| Formula | Symmetry | System | Functional | V/N [Å³/atom] |
|---|---|---|---|---|
| RuNiPtAl$_2$ | I4mm | - | DFT (PBE) | 14 |
| Cd2Zn2SSe3 | Pm | - | DFT (r2SCAN) | 25 |
| Ba$_3$V$_2$P$_4$O$_{18}$ | P$\bar{1}$ | - | PBE+U | 15 |
| Sr$_2$CuO$_4$ | I4/mmm | +3% axial strain in the [001] direction | DFT (LDA) | 13 |